formula & space group & theory & σ_abs/V for a small spherical nanoparticle in water at λ = 400–700 nm [μm²/μm³] & σ_abs/V for a small spherical nanoparticle in water at λ = 700–1350 nm [μm²/μm³] \\
\hline
BaSnSb₂ & No. 140 & r2SCAN+rVV10 & 8.5 & 2.0 \\